{"formula": "cassiterite (tin(IV) oxide)", "case": "(100) plane strained biaxially by -2.25%", "xc": "rigid-ion Morse (force field)", "energy relative to the unstrained cell [meV/atom]": 12.72, "mean in-plane stress, positive in tension [GPa]": -7.698}
{"formula": "HgZnMg2Se4", "sg": "Cm", "case": "[100] axis strained by +2%, remaining dimensions unchanged", "xc": "r2SCAN meta-GGA", "energy relative to the unstrained cell [meV/atom]": 2.780, "uniaxial stress, positive in tension [GPa]": 1.739}